Calculated properties

B20 RuGe, $\mathrm{Cr_{Ru}}$, substituted fraction x = 1/16 by AM05 (remark: doubtful: the moment doesn't fit the electron count, so bands are partly filled on this k-mesh) → computed HOMO-LUMO gap 0.000 eV
Ag1 Co1 Zr4 (P4/mcc, tetragonal) by HSE06 → computed HOMO-LUMO gap 0.000 eV
Ag3 As2 Ca3 Sb1 (P31m, trigonal), neutral $\mathrm{Ag_{Ca}}$, supercell of 27 atoms by HSE06 → computed HOMO-LUMO gap 0.000 eV
FeZrBr6 (C2/m), S substituting for Br (site 2 of 2), 1 in 24 by LDA → computed HOMO-LUMO gap 0.196 eV